Calculated properties

a regular Zr-O bond near the interface of amorphous ZrO2 on amorphous Al2O3, 1.3 Å into the amorphous ZrO2 from interface 1, total charge 0, reaction: Zr-O + H2 → Zr-H + H-O; r2SCAN (remark: one path at one site in one model; only H's modes are counted; not checked against measurements); change in forward barrier height due to zero-point energy, for hydrogen: -0.103 eV; zero-point energy of the transition state minus that of the reactant state, with deuterium: -0.073 eV; zero-point energy correction to the reverse barrier for hydrogen: -0.122 eV; zero-point shift of the backward barrier, ²H: -0.087 eV; ΔE_ZPE (reaction, H): 0.020 eV; ZPE correction to the reaction energy (D): 0.014 eV